non-crystalline Zr₁₈.₁₈Al₁₈.₁₈O₆₃.₆₄ (at.%), vanadium at the Zr position, mean of the individual site values / DFT-HSE06 (remark: this method missed its lab check; a learned potential made the glass) / ε_vert(+1→0) − E_VBM 3.23 eV / vertical trap depth below the conduction band edge for q = +1 → 0 2.04 eV / ε_vert(0→+1) − E_VBM 0.65 eV / vertical trap depth below the conduction band edge for q = 0 → +1 4.62 eV / ε_vert(0→-1) − E_VBM 4.37 eV / vertical trap depth below the conduction band edge for q = 0 → -1 0.90 eV
amorphous Hf92Al8 oxide / r2SCAN+rVV10 (remark: a learned potential made the glass) / average Born effective charge of Al 3.17 e / average Born effective charge of Hf 4.95 e / average Born effective charge of O -2.45 e
non-crystalline (HfO₂)₀.₅₄(SrO)₀.₄₆ / r2SCAN+rVV10 (remark: a learned potential made the glass) / average Born effective charge of Hf 4.48 e / average Born effective charge of O -2.32 e / average Born effective charge of Sr 2.51 e
amorphous Ni63Ta37 / DFT-r2SCAN (remark: a learned potential made the glass) / mass density ρ_m 13.008 g/cm³ / CN_avg 12.251 / bond length (mean) 2.660 Å / formation energy -0.151 eV per atom